1. O-site Cl dopant in amorphous InGaZnO (In/Ga/Zn = 4/1/1), mean over sites, EF = E_CBM, vs. ½Cl₂ and ½O₂: DFT-HSE06 (remark: a learned potential made the glass; not checked against measurements; some sites trap no further electrons) energy of formation for charge state +1 1.72 eV
2. Cu₂O(100) slab with 5.6 bridge-bonded OH per nm² (native Cu oxide model), MoCl5 adsorbed on a full inhibitor layer of acetic acid (bound by AcOH + OH* → C2H3O2* + H2O; 5.6 per nm²), less one molecule per cell,, surface cell area 1.43 nm²: r²SCAN+rVV10 (remark: not checked against measurements) energy change on adsorption of the intact molecule (negative if bound) -1.89 eV
3. the reaction CH2NH2* → CHNH2* + H* on Si-terminated TiSi(210) (axes b < c < a): r²SCAN+rVV10//rev-vdW-DF2 (remark: not checked against measurements) ΔE of reaction with adsorbates at infinite separation -0.14 eV
4. shorted metal-ferroelectric-metal structure of Pca2_1 Hf₀.₅Zr₀.₅O₂(001) with Cu(111) as top and bottom electrodes, 8-cation-layer film, cation-ordered, fcc Cu electrodes strained to the film's lattice, monodomain, sharp interfaces, polarization referenced to the cubic fluorite phase: r²SCAN+rVV10 (remark: not checked against measurements) minor principal strain imposed on the electrode to fit the film (positive in tension) -4.8 %, maximum principal strain of the electrode matched to the film (tensile positive) 0.7 %
5. clean α-Al₂O₃(0001) surface, C atom (in C4H10Ga; bonded to 3 H and C; C-C 1.53 Å) of reacted GaEt3 (split into C4H10Ga (on Al and O) and C2H5 (on Al)), areal coverage of 0.73 per square nanometer: r²SCAN+rVV10 (remark: other products may be lower) shortest C–H bond 1.09 Å, distance from C to its farthest bonded H neighbor 1.11 Å, height z (z = 0 at the top heavy atom of the adsorbate-free surface) 2.5 Å
6. the gas-phase dissociative electron attachment e⁻ + ZnI2 → ZnI⁻ + I: r²SCAN-D4//ωB97X-D3(BJ) (remark: not checked against measurements) reaction threshold energy from thermochemistry at 0 K 0.96 eV
7. zinc-blende GaAs (F4̄3m), interstitial silicon, defect charge of +2: DFT-r2SCAN silicon–arsenic distance for the 4 closest arsenic neighbors 2.50 Å, stretching force constant between silicon and each of its 4 nearest arsenic atoms 3.2 eV/Å², silicon–gallium distance for the 6 closest gallium neighbors 2.98 Å, stretching force constant between silicon and each of its 6 nearest gallium atoms 2.0 eV/Å²
8. polar orthorhombic (Pca21) Hf0.5Zr0.5O2 with Y on 6.25% of the cation sites and Ta on 6.25% of the cation sites, (001) film at 0% biaxial strain, one quasi-random Hf14Zr14Y2Ta2O64 cell, single domain, axis 1 the long one and 3 along the polarization as counted from fluorite: r²SCAN+rVV10 (remark: not checked against measurements) piezoelectric modulus e33 -1.55 C/m2, piezoelectric modulus e31 -1.69 C/m2, piezoelectric modulus e32 -1.63 C/m2, piezoelectric modulus e15 -0.24 C/m2, piezoelectric modulus e24 0.71 C/m2